Calculated properties

In3AsTeSe2 [Cm, No. 8] was studied in r²SCAN+rVV10, where its Bader volume averaged over In sites equals 22.6 Å^3, its Bader volume averaged over As sites equals 32.1 Å^3, its Bader volume averaged over Te sites equals 41.8 Å^3 and its Bader volume averaged over Se sites equals 37.7 Å^3.
Within r²SCAN, La3InAl2 [P-3m1] is found to have a Bader volume averaged over La sites of 25.8 Å^3, a Bader volume averaged over In sites of 33.4 Å^3 and a Bader volume averaged over Al sites of 31.2 Å^3.
Within r²SCAN, MnW3B4 [Pmm2, No. 25] is found to have a Bader volume averaged over W sites of 12.8 Å^3, a Bader volume averaged over Mn sites of 9.1 Å^3 and a Bader volume averaged over B sites of 8.0 Å^3.
IrCr2B2 [Cmcm, No. 63] was studied in r²SCAN, where its Bader volume averaged over Cr sites equals 8.8 Å^3, its Bader volume averaged over Ir sites equals 17.0 Å^3 and its Bader volume averaged over B sites equals 7.5 Å^3.
AgMg6La [R-3m, No. 166] was studied in r²SCAN, where its Bader volume averaged over La sites equals 30.5 Å^3, its Bader volume averaged over Mg sites equals 19.8 Å^3 and its Bader volume averaged over Ag sites equals 44.2 Å^3.
Au2Fr2P2Se6 [C2/m, No. 12] was studied in r²SCAN+rVV10, where its Bader volume averaged over Fr sites equals 40.4 Å^3, its Bader volume averaged over Au sites equals 31.9 Å^3, its Bader volume averaged over P sites equals 14.8 Å^3 and its Bader volume averaged over Se sites equals 32.5 Å^3.
Within r²SCAN+rVV10, Sr3LaY2Te6 [C2/m] is found to have a Bader volume averaged over Sr sites of 20.2 Å^3, a Bader volume averaged over La sites of 24.7 Å^3, a Bader volume averaged over Y sites of 17.8 Å^3 and a Bader volume averaged over Te sites of 46.3 Å^3.
Within r²SCAN+U, Ra3CoTa2O9 [P-3m1] is found to have a Bader volume averaged over Ra sites of 23.7 Å^3, a Bader volume averaged over Co sites of 9.7 Å^3, a Bader volume averaged over Ta sites of 9.1 Å^3 and a Bader volume averaged over O sites of 12.8 Å^3.